Calculated properties

formula; symmetry; case; functional; remark; result
hexagonal vanadium aluminium carbide; P63/mmc, hexagonal; hydrogen trapped by the carbon vacancy, H adjacent to 6 V, relative to the defect-free crystal and gas-phase H2, pure C as reservoir for the removed C; r²SCAN+rVV10 on rescaled r²SCAN geometries; not checked against measurements; "heat of solution without zero-point correction 1.74 eV; E_sol incl. r2SCAN ZPE 1.77 eV"
orthorhombic titanium disilicide; Fddd, orthorhombic; Ga_Si center; RPBE on r²SCAN geometries; not checked against measurements; dissolution energy of Ga with elemental bulk Ga and Si as reference states 0.52 eV
a-Si2N2O; -; one triplet O2 molecule, lowest-energy interstitial site of one cell, centre 2.62 Å from the nearest pristine host atom, shortest nonbonded contact O···O 2.67 Å; r²SCAN on r²SCAN+rVV10 geometries; "not checked against measurements; a learned potential made the glass; the search can miss sites where the gas takes an electron or reacts"; energy of solution from the gas phase (negative if energetically favourable) 0.28 eV
amorphous silicon oxycarbide with 9% C and no H (modelled as Si42C10O64); -; one HF molecule, at one cell's lowest site, centred 2.51 Å from the nearest atom of the undisturbed glass, closest contact H to O 1.59 Å; r²SCAN+rVV10; "not checked against measurements; the glass is a bond-switching model; for the intact gas, which may also react with the glass"; "energy of solution from the gas phase (negative if energetically favourable) -0.61 eV; solution-energy zero-point correction ΔE_ZPE 0.08 eV"
added lanthanum atom in amorphous SiOₓ at x = 1.5; -; charge state q = +2, electron chemical potential at midgap, average over the cells' most stable sites; r²SCAN+rVV10 on r²SCAN geometries; "not checked against measurements; the glass is a bond-switching model; the glass settled further in some cells"; "solution energy relative to bulk La 0.66 eV; insertion energy relative to an isolated La atom -3.56 eV"
excess Mo atom in non-crystalline Zr41Si11N48; -; atom relaxed after insertion at the largest voids, unweighted mean over sites; r2SCAN meta-GGA; "not checked against measurements; a learned potential made the glass; the glass settled further at some sites"; solution energy relative to bulk Mo 1.30 eV
a-SiCN:H with 39 at.% H (modeled as Si36N22C28H54); -; one H2 molecule, lowest-energy interstitial site of one cell, centre 2.2 Å from the nearest pristine host atom, shortest nonbonded contact H···H 2.17 Å; rev-vdW-DF2 on r²SCAN+rVV10 geometries; "not checked against measurements; the glass is a bond-switching model"; energy of solution from the gas phase (negative if energetically favourable) -0.13 eV
TaN; P-6m2; Ag on Ta's site; optB86b-vdW on r²SCAN geometries; not checked against measurements; dissolution energy of Ag with elemental bulk Ag and Ta as reference states 5.08 eV
tetragonal AlTiN2; I41/amd, tetragonal; Pt_Al center, ordered phase of the alloy; PBEsol on r²SCAN geometries; not checked against measurements; dissolution energy of Pt with elemental bulk Pt and Al as reference states 5.90 eV
excess K atom in non-crystalline Al3O3N; -; charge state q = +1, electron chemical potential at midgap, average over the cells' most stable sites; r2SCAN meta-GGA; "not checked against measurements; a learned potential made the glass; the glass settled further in some cells"; "solution energy relative to bulk K -0.03 eV; insertion energy relative to an isolated K atom -0.88 eV"
orthorhombic nickel monosilicide; Pnma, orthorhombic; Pt_Si center; optB86b-vdW on r²SCAN geometries; "not checked against measurements; may not be converged with the cell's size"; dissolution energy of Pt with elemental bulk Pt and Si as reference states 1.19 eV
tetragonal elemental tantalum; P42/mnm, tetragonal; Co_i center; RPBE on r²SCAN geometries; not checked against measurements; solution energy of Co relative to bulk Co 1.26 eV
cubic titanium(IV) carbide; Fm-3m, cubic; Ru_Ti center; optB86b-vdW on r²SCAN geometries; not checked against measurements; dissolution energy of Ru with elemental bulk Ru and Ti as reference states 3.22 eV
cubic zirconium(III) nitride; Fm-3m, cubic; Ru_Zr center, rich limits from the elemental reference phases or the onset of spontaneous vacancy formation, neglecting secondary compound phases; RPBE on r²SCAN geometries; not checked against measurements; "Ru impurity formation energy in the Zr-rich limit, referenced to bulk Ru 4.15 eV; Ru impurity formation energy in the N-rich limit, referenced to bulk Ru 2.18 eV"
an extra Al atom in amorphous MgAl2O4; -; charge +3, Fermi level at mid-gap, mean over cells' lowest sites; r2SCAN meta-GGA; "not checked against measurements; a learned potential made the glass"; "solution energy relative to bulk Al -1.63 eV; insertion energy relative to an isolated Al atom -5.21 eV"
single Mo atom inserted into the a-Si:H network at 10 at.% H; -; charge state q = +2, electron chemical potential at midgap, average over the cells' most stable sites; DD-PBE0 on r²SCAN geometries; "not checked against measurements; a learned potential made the glass; charge or spin leaves the guest in some cells; the glass settled further in some cells"; insertion energy relative to an isolated Mo atom -4.98 eV
SiO2 in a low-density amorphous state; -; one CO2 molecule, lowest-energy interstitial site of one cell, centre 3.18 Å from the nearest pristine host atom, shortest nonbonded contact O···O 2.97 Å; rev-vdW-DF2 on r²SCAN+rVV10 geometries; "not checked against measurements; the glass is a bond-switching model"; energy of solution from the gas phase (negative if energetically favourable) -0.42 eV
amorphous Si40O40N18C10H14 cell representing SiOCN with 11 at.% H; -; one NO molecule, min.-energy site, 1 cell, d(center–nearest atom) = 2.84 Å in pristine glass, min. contact d(O···H) = 2.57 Å; PBE0-D3(BJ) on r²SCAN+rVV10 geometries; "not checked against measurements; the glass is a bond-switching model; the search can miss sites where the gas takes an electron or reacts"; energy of solution from the gas phase (negative if energetically favourable) -0.31 eV
cubic scandium trialuminide; Pm-3m, cubic; Au_Al center, rich limits from the elemental reference phases or the onset of spontaneous vacancy formation, neglecting secondary compound phases; RPBE on r²SCAN geometries; not checked against measurements; "Au impurity formation energy in the Al-rich limit, referenced to bulk Au -0.71 eV; Au impurity formation energy in the Sc-rich limit, referenced to bulk Au -1.29 eV"
excess Ca atom in non-crystalline InGaZnO4; -; charge state q = +2, electron chemical potential at midgap, average over the cells' most stable sites; DD-PBE0 on r²SCAN geometries; "not checked against measurements; a learned potential made the glass"; insertion energy relative to an isolated Ca atom -8.22 eV
hexagonal tantalum disilicide; P6222, hexagonal; Ni_Si center, rich limits from the elemental reference phases or the onset of spontaneous vacancy formation, neglecting secondary compound phases; r2SCAN meta-GGA; not checked against measurements; "Ni impurity formation energy in the Ta-rich limit, referenced to bulk Ni -0.21 eV; Ni impurity formation energy in the Si-rich limit, referenced to bulk Ni 0.48 eV"
cubic tantalum(IV) carbide; Fm-3m, cubic; W_Ta center; r2SCAN meta-GGA; not checked against measurements; dissolution energy of W with elemental bulk W and Ta as reference states 1.94 eV
an extra Ir atom in hydrogenated amorphous silicon carbonitride (SiCN:H) with 39% H; -; charge -1, Fermi level at mid-gap, mean over cells' lowest sites; PBEsol on r²SCAN geometries; "not checked against measurements; the glass is a bond-switching model"; "solution energy relative to bulk Ir 1.96 eV; insertion energy relative to an isolated Ir atom -6.42 eV"
excess Ru atom in non-crystalline Nb2O5; -; charge state q = +2, electron chemical potential at midgap, average over the cells' most stable sites; HSE06 on r²SCAN geometries; "not checked against measurements; a learned potential made the glass; the glass settled further in some cells"; insertion energy relative to an isolated Ru atom -6.17 eV
excess In atom in non-crystalline Al3O3N; -; charge state q = +3, electron chemical potential at midgap, average over the cells' most stable sites; PBEsol on r²SCAN geometries; "not checked against measurements; a learned potential made the glass"; "solution energy relative to bulk In 1.85 eV; insertion energy relative to an isolated In atom -0.88 eV"
excess Ag atom in non-crystalline Ta40W35Si25; -; atom relaxed after insertion at the largest voids, unweighted mean over sites; PBEsol on r²SCAN geometries; "not checked against measurements; a learned potential made the glass; the glass settled further at some sites"; solution energy relative to bulk Ag 1.68 eV
one Rh interstitial in FSG (SiOF) with 7% F; -; charge state q = +1, electron chemical potential at midgap, average over the cells' most stable sites; r²SCAN+rVV10 on r²SCAN geometries; "not checked against measurements; the glass is a bond-switching model"; "solution energy relative to bulk Rh 3.70 eV; insertion energy relative to an isolated Rh atom -2.09 eV"
Rh; Fm-3m; P trapped at a vacancy, P next to 12 Rh, including the vacancy's formation, P taken from P2 gas; PBEsol on rescaled r²SCAN geometries; "not checked against measurements; it has a very soft mode at the vacancy, so its vibrations are rough"; E_sol incl. r2SCAN ZPE -1.55 eV
CuAl2; I4/mcm; In on Al's site, rich limits set by the pure elements or spontaneous vacancies, ignoring other compounds; RPBE on r²SCAN geometries; not checked against measurements; "In impurity formation energy in the Cu-rich limit, referenced to bulk In 0.46 eV; In impurity formation energy in the Al-rich limit, referenced to bulk In 0.68 eV"
excess Cu atom in non-crystalline In2O3; -; charge state q = +2, electron chemical potential at midgap, average over the cells' most stable sites; HSE06 on r²SCAN geometries; "not checked against measurements; a learned potential made the glass"; insertion energy relative to an isolated Cu atom -4.89 eV
cubic hafnium(III) nitride; Fm-3m, cubic; Ni_Hf center, rich limits from the elemental reference phases or the onset of spontaneous vacancy formation, neglecting secondary compound phases; r2SCAN meta-GGA; not checked against measurements; "Ni impurity formation energy in the Hf-rich limit, referenced to bulk Ni 2.42 eV; Ni impurity formation energy in the N-rich limit, referenced to bulk Ni 1.54 eV"
excess Al atom in non-crystalline Ru70Ta30; -; atom relaxed after insertion at the largest voids, unweighted mean over sites; PBEsol on r²SCAN geometries; "not checked against measurements; a learned potential made the glass"; "solution energy relative to bulk Al -0.70 eV; formation energy of the saddle-point configuration of the lowest-barrier hop, with μ_Al = E(bulk Al) 0.65 eV"